First-principles data

Within LDA+U, a 2D sheet of chromium thiochloride (space group Pmmn) (2-layer) is found to have a largest local magnetic moment (spin contribution) of 3.117 μB.

Within r2SCAN, Ta9Pd25Si2 (space group Cm) (two dopants in close proximity) is found to have a DOS within ~0.4 eV of E_F of 0.459 states/eV per atom.

Within BEEF-vdW, Ga replacing In in Sr3InO (space group Pm-3m) (1 out of 8) (remark: doubtful: it includes the strain energy of another functional's geometry) is found to have an energy of substitution of 0.28 eV.

A neutral U-on-Sb antisite in USb (space group Fm-3m) (32-atom cell, Sb-rich) was studied in r2SCAN (remark: doubtful: it includes the strain energy of another functional's geometry), where its E_form equals 4.99 eV.

VMoAs4(010) surface (space group Cm) (4.9 Å thin film) was studied in HSE12s, where its work function φ equals 4.47 eV.

La6CSb2(111) surface (space group Fm-3m) (17.3 Å thin film) was studied in r2SCAN, where its work function φ equals 2.77 eV.

CaIrP (space group I41md) was studied in vdW-DF-C09 (remark: doubtful: it includes the strain energy of another functional's geometry), where its formation enthalpy equals -0.95 eV/atom.

Ti4Ni2P3(010) surface (space group Amm2) (16.1 Å thin film) was studied in HSE06 (remark: doubtful: the smearing may have much effect on the result), where its work function φ equals 3.56 eV.

Within DD-r2SCANH+SOC, Ca2HgI4 (space group R-3m) is found to have a calculated widest DOS gap near the Fermi level E_F of 4.897 eV and a calculated HOMO-LUMO gap of 4.897 eV.

Within PBEsol, LiCdPSe4(100) surface (space group I-4) (6.2 Å thin film) is found to have an E_vac − E_VBM of 5.89 eV.

Within PBEsol, strontium zirconium oxide (space group C2/c) is found to have a calculated band-gap energy of 4.06 eV.

rubidium hydrogen sulfide(11-20) surface (space group R3m) (12.9 Å thin film) was studied in PBEsol (remark: doubtful: this method may have relaxed the cell to another structure than the given one), where its surface energy equals 0.19 J/m2.

A neutral Pt vacancy (next to 3 Sm and 6 Sn) in SmPtSn (space group P-62m) (27-atom cell) was studied in PBEsol, where its mean outward displacement of first-shell atoms from the defect site equals -0.054 angstrom and its max. displacement of host atoms equals 0.099 angstrom.

Zr substituting for Ta in Ta2W2MoN5 (space group P-6m2) (1 in 8) was studied in r2SCAN (remark: doubtful: the cells may differ in a second way, such as a distortion that only some of them made, so their differences needn't come from the stated change), where its lattice constant c equals 14.49 angstrom and its ΔV/V (per-atom volumes) equals 1.055 %.

BaSrSnBiO6 (space group F-43m) was studied in MACE-MPA-0 (machine-learned potential), where its highest zone-center phonon frequency of the computed cell equals 667.4 cm^-1.

LaCo4B4(001) surface (space group P42/n) (3.8 Å thin film) was studied in r2SCAN, where its DOS within ~0.2 eV of E_F equals 0.694 states/eV per atom.

Within r2SCAN, Sc6Ru5Ag(001) surface (space group Immm) (20.2 Å thin film) is found to have a surface energy of 2.15 J/m2.

A neutral Fe-on-Ti antisite (site 3 of 3) in ZrTi3Fe4 (space group P4/mmm) (32-atom cell, from the pure elements) was studied in PBEsol, where its E_form equals 1.57 eV.

The (101) surface of Sc5Ru4Pt (space group P4/mmm) (6.2 Å film) was studied in r2SCAN, where its DOS within ~0.2 eV of E_F equals 0.692 states/eV per atom.

Nb5Cu(110) surface (space group P4/mmm) (9.3 Å thin film) was studied in r2SCAN, where its ⟨d_NN⟩ equals 2.724 angstrom, its film thickness (nucleus to nucleus) equals 7.085 angstrom and its minimum atomic pair distance r_min equals 2.702 angstrom.

InAl4PSb4 (space group I-4) was studied in MACE-MPA-0+D3(BJ) (machine-learned potential), where its bulk modulus equals 59 GPa.

Within r2SCAN+rVV10, the (10-10) surface of PbAl2ZrO6 (space group P-3m1) (6.0 Å film) is found to have an electron affinity (EA) of 3.06 eV.

La4Zr3ScBi2Sb2 (space group C2) was studied in HSEsol, where its volume equals 28.0 Å³ per atom.

Within optB88-vdW, Au4Sn2Bi3 (space group C2/m) is found to have a DOS within ~0.2 eV of E_F of 0.482 states/eV per atom.